PbLaS<sub>2</sub>Cl (space group P2<sub>1</sub>/m)
functional: SevenNet-0+D3(BJ) (machine-learned potential)
θ<sub>D</sub> from elastic constants: 145.4 K

Rb2AuCuSe2 (space group C2/m)
functional: rev-vdW-DF2
θ<sub>D</sub> from elastic constants: 111.2 K

MgGeN<sub>2</sub> (space group R-3m)
functional: PBEsol+D3
θ<sub>D</sub> from elastic constants: 835.8 K

RbLiTeCl6 (space group P312)
functional: PBEsol+D3
remark: doubtful: it relaxed to a cell whose proportions differ from the given one's by over 8%
θ<sub>D</sub> from elastic constants: 149.1 K